Calculated properties

A Ga atom (bonded to 4 O; 3.43 Å from the defect) at an O vacancy holding two H (charge +2; as one H on metal and a hydroxyl; the missing O was bonded to 2 In, 1 Ga and 1 Zn; nearest metals Ga at 1.9 Å, In at 2.2 Å, In at 2.6 Å, Zn at 2.6 Å and Zn at 3.5 Å) in low-density amorphous InGaZnO4 (4.75 g/cm³) was studied in r²SCAN (remark: not checked against measurements; a learned potential made the glass; without the cell's charged background, about 0.2 eV higher per unit of positive charge; with the core hole its sign may differ), where its initial-state Ga 1s core-level shift (CLS) from the mean Ga binding energy in the defect-free film equals 0.00 eV and its initial-state contribution to the Ga 1s binding energy shift, referenced to the same atom with no defect present equals 0.43 eV.